Computed values

crystal  symmetry  case  theory  remark  result
α-cristobalite SiO2(101) with 4.9 single silanols per nm²  -  band of the umbrella of CH3 bonded to Si (3 modes per cell) at the reacting site before the step O-SiMe3* + MoO2Cl2 → O-MoO2Cl* + SiMe3Cl (earlier: SiMe3(NMe2) binds at O-H and loses NMe2 as HNMe2), 1.6 nm² cell  GGA-PBEsol  such values missed their lab check in r2SCAN+rVV10  intensity-weighted mean harmonic frequency 1216 cm-1
otherwise hydrogen-covered silicon (110) face  -  band of the scissor of GeH2 bonded to Ge and Si (one mode per cell) at the reacting site after the step Ge2H6(g) → Ge2H5* + H* (at two bonded surface atoms (bare Si and bare Si)), 1.3 nm² supercell  GGA-PBEsol  the product may have lower forms  harmonic wavenumber 808 cm-1
wurtzite gallium nitride  -  B_Ga-Li_Ga pair, charge -2, C1 symmetry, local vibrational mode: the 2nd highest of 8 found about its light atoms  HSE06 at r2SCAN's lattice  further local modes may be missing; may lie within the host's longitudinal optical band  harmonic wavenumber 780 cm-1
zincblende cadmium telluride  -  Ag_Cd-H_i pair, charge 0, C3v symmetry, local vibrational mode: the 2nd highest of 2, a bend or wag of H across its bonds to Te and Ag, 2-fold degenerate  RPBE at r2SCAN's lattice  -  harmonic mode frequency ω (64-site supercell, Brillouin zone sampled at one point) 380 cm-1
hydroxylated α-Al2O3(0001) with a bridging OH density of 15.3 nm⁻²  -  band of the skeletal bend at CH bonded to two C (mixed with the skeletal bend at C bonded to two C and Si; the 4th highest in wavenumber of 4 such; one mode per cell) at the reacting site after the step O-H* + SiPh(OMe)3 → O-SiPh(OMe)2* + MeOH, 1.4 nm² supercell  r2SCAN+rVV10  such values missed their lab check in r2SCAN+rVV10; the product may have lower forms  harmonic wavenumber 406 cm-1; harmonic wavenumber ν̃ of the deuterated analogue (D instead of H) 352 cm-1
OH-terminated monoclinic HfO2(001) (7.6 bridging OH nm⁻²)  -  band of the antisymmetric Hf-O stretch of OH bonded to two Hf (one mode per cell) at the reacting site after the step O-H* + O-MoO2Cl* → (O)2MoO2* + HCl (earlier: MoO2Cl2 binds at O-H and loses Cl as HCl), 1.1 nm² supercell  r2SCAN+rVV10  such values missed their lab check in r2SCAN+rVV10; the product may have lower forms; less sure, as it couples to atoms that were held  harmonic wavenumber 602 cm-1; harmonic wavenumber ν̃ of the deuterated analogue (D instead of H) 612 cm-1
Ge(100)-p(2×2) (clean, buckled dimers)  -  band of the Ge-N stretch of N bonded to two C and Ge (mixed with the motion of the slab's own bonds; the lower in wavenumber of 2 such; one mode per cell) at the reacting site after the step Hf(NEtMe)4 → Hf(NEtMe)3* + NEtMe*, 1.3 nm² supercell  rev-vdW-DF2  the product may have lower forms  harmonic wavenumber 312 cm-1
A-type lanthana  -  Hf_La-Si_La pair, charge +2, at a 4-fold site of O, C1 but nearly Cs symmetry, local vibrational mode: the 3rd highest of 4 found about its light atoms, mainly a stretch of O-Si  PBEsol at r2SCAN's lattice  its lab check passed, but had no case like this  harmonic wavenumber 790 cm-1
β-Si3N4(0001) covered with NH2 (6.0 nm⁻²) and NH (6.0 nm⁻²)  -  band of the antisymmetric N-H stretch of weakly hydrogen-bonded NH2 bonded to Si (3 modes per cell) at the reacting site before the step N-H* + Ru(EtCp)(dmpd) → N-Ru(EtCp)* + Hdmpd (dmpd = 2,4-dimethylpentadienyl), 1.5 nm² supercell  GGA-PBEsol  such values missed their lab check in r2SCAN+rVV10  intensity-weighted mean harmonic frequency 3509 cm-1
zincblende boron nitride  -  point defect B_i, charge 0, C2v symmetry, local vibrational mode: the 2nd highest of 3, mostly of atoms other than the defect's B  HSE06 at r2SCAN's lattice  may lie within the host's longitudinal optical band  harmonic wavenumber 1376 cm-1
bare (110)-oriented W  -  band of the bend of CH bonded to two C and two W (mixed with the bend of CH bonded to two C and W; C-C stretch of CH bonded to two C and W; the 2nd highest in wavenumber of 5 such; one mode per cell) at the reacting site after the step RuCp2 → Ru(C5H5)* + C5H5*, 1.1 nm² supercell  rev-vdW-DF2  such values missed their lab check in r2SCAN+rVV10; the product may have lower forms  harmonic wavenumber 1010 cm-1
bare Ru(0001)  -  band of the rock of CH3 bonded to In (the lower in wavenumber of 2 such; 3 modes per cell) at the reacting site after the step InMe3 → InMe2* + Me*, 1.0 nm² cell  GGA-PBEsol  such values missed their lab check in r2SCAN+rVV10; the product may have lower forms  intensity-weighted mean harmonic frequency 638 cm-1
bare (111)-oriented Rh  -  band of the umbrella of CH3 bonded to Al (one mode per cell) at the reacting site after the step AlMe3 → AlMe2* + Me*, 1.0 nm² supercell  GGA-PBEsol  such values missed their lab check in r2SCAN+rVV10; the product may have lower forms  harmonic wavenumber 1138 cm-1
4H-silicon carbide  No. 186  Si_C-Ti_Si pair, 4H polytype, charge +3, Cs symmetry, local vibrational mode: the 3rd highest of 6, mostly of atoms other than the defect's Si, in a phonon gap  r2SCAN meta-GGA  its lab check passed, but had no case like this; the ground state's spin is unsure  harmonic wavenumber 684 cm-1
wurtzite aluminum nitride  No. 186  B_Al-Ca_Al pair, charge -1, Cs symmetry, local vibrational mode: the highest of 3, mainly a stretch of N-B  PBEsol at r2SCAN's lattice  -  harmonic wavenumber 1095 cm-1
cubic scandia  -  H_i-H_i pair, charge 0, C1 symmetry, local vibrational mode: the 3rd highest of 4, mainly a rattling of the whole H2 molecule  r2SCAN meta-GGA  the structure may be metastable in r2SCAN  harmonic wavenumber 903 cm-1